formula & space group & theory & result \\
\hline
C13H19ClO3 & P2_1 & r2SCAN+rVV10 & minimum C–H interatomic distance 1.09 Å; minimum C–O interatomic distance 1.21 Å; nearest-neighbour C–C distance 1.51 Å; minimum C–Cl interatomic distance 1.80 Å \\
TlMo3Se3 & P6_3/m & r²SCAN & minimum Mo–Se interatomic distance 2.62 Å; minimum Tl–Se interatomic distance 3.47 Å \\
KBaCrS4 & P2_1/m & r2SCAN+rVV10 & minimum Cr–S interatomic distance 2.10 Å; minimum Ba–S interatomic distance 3.12 Å; minimum K–S interatomic distance 3.27 Å \\
Sc6PtZn5 & Cmmm & r²SCAN & minimum Sc–Pt interatomic distance 2.84 Å; minimum Sc–Zn interatomic distance 2.84 Å \\
ZnSn2F6 & P21/c & r²SCAN & minimum Zn–F interatomic distance 2.01 Å; minimum Sn–F interatomic distance 2.08 Å \\
Sr2YNi2GaO7 & Ima2 & r2SCAN+U & minimum Ga–O interatomic distance 1.83 Å; minimum Ni–O interatomic distance 1.98 Å; minimum Y–O interatomic distance 2.32 Å; minimum Sr–O interatomic distance 2.48 Å \\
Y2SnSe & I4_1/amd & r2SCAN+rVV10 & minimum Y–Se interatomic distance 2.95 Å; minimum Y–Sn interatomic distance 3.00 Å \\
ScFe22B6 & Fm-3m & r²SCAN & minimum Fe–B interatomic distance 2.14 Å; nearest-neighbour Fe–Fe distance 2.28 Å; minimum Sc–Fe interatomic distance 2.65 Å \\
PdAuGa & P-62m & r²SCAN & minimum Pd–Ga interatomic distance 2.54 Å; minimum Au–Ga interatomic distance 2.68 Å \\
CsSnI4 & Cmcm & r2SCAN+rVV10 & minimum Sn–I interatomic distance 2.82 Å; minimum Cs–I interatomic distance 4.08 Å \\
LaYPd & P21/c & r²SCAN & minimum Y–Pd interatomic distance 2.81 Å; minimum La–Pd interatomic distance 3.01 Å \\
C10H12I2N2 & P-1 & r2SCAN+rVV10 & minimum H–N interatomic distance 1.03 Å; minimum C–H interatomic distance 1.08 Å; nearest-neighbour C–C distance 1.37 Å; minimum H–I interatomic distance 2.49 Å \\
RhPd2Sn2 & Cmc2_1 & r²SCAN & minimum Rh–Sn interatomic distance 2.67 Å; minimum Pd–Sn interatomic distance 2.70 Å \\
Rb2NaCeF6 & I4/m & r2SCAN+U & minimum Na–F interatomic distance 2.28 Å; minimum Ce–F interatomic distance 2.29 Å; minimum Rb–F interatomic distance 2.89 Å \\
ZrTiC & C2/m & r²SCAN & minimum Ti–C interatomic distance 2.12 Å; minimum Zr–C interatomic distance 2.29 Å \\
NaNiInCl6 & P-31c & r2SCAN+U & minimum Ni–Cl interatomic distance 2.42 Å; minimum In–Cl interatomic distance 2.53 Å; minimum Na–Cl interatomic distance 2.83 Å \\